DFT results

[r2SCAN] ordered Hf₀.₇₅Zr₀.₂₅O₂ (Pm, #6), F incorporated on the O sublattice (site 2 of 8), 1 out of 16: ΔE_sub = 1.21 eV
[PBEsol] Zn₂GeSiN₄ (I4̄, #82), Bi incorporated on the Ge sublattice, 1 out of 4: ΔE_sub = 4.37 eV
[PBEsol] InFeB₂O₆ (R3̄, #148), Pb incorporated on the In sublattice, 1 out of 4 (remark: not the ground state): ΔE_sub = 1.95 eV
[r2SCAN+D3(BJ)] niobium boride (Nb₃B₂) (P4/mbm, #127), Se incorporated on the B sublattice, 1 out of 12: ΔE_sub = 1.45 eV